DFT-HSE06 predicts that Mn2CoGa in F-43m, No. 216 (+1.2% biaxial strain in the (001) plane) has a volume of 14.3 Å³ per atom.

DFT-r2SCAN gives Ga4BAs5 in R3m (+1% uniaxial strain along [11-20], other dimensions held) (remark: without LO-TO splitting) a maximum zone-center phonon frequency (no LO-TO splitting) of 633 cm^-1.

PET-OMAD-S (machine-learned potential) predicts that Ir2CuAl in P4/mmm, No. 123 has a C44 of 141.1 GPa, a Hill-averaged Poisson ratio of 0.311, an isotropic aggregate V_P of 4.901 km s⁻¹, an aggregate shear-wave velocity V_S of 2.566 km s⁻¹ and a Debye temperature Θ_D from the average sound velocity of 363.6 K.

DFT-PBEsol gives ordered HfSnSe0.5S0.5 in P4mm, No. 99 a computed energy band gap of 0.00 eV.